Computed values

[r²SCAN+rVV10] NbTe2I2 (101) surface (C2/m, monoclinic) (remark: perhaps lowered by a distortion): surface energy per unit area = 0.21 J m⁻²
[r²SCAN] CaTi2MoN4 (21-30) surface (P63/mmc, hexagonal): surface energy per unit area = 1.15 J m⁻²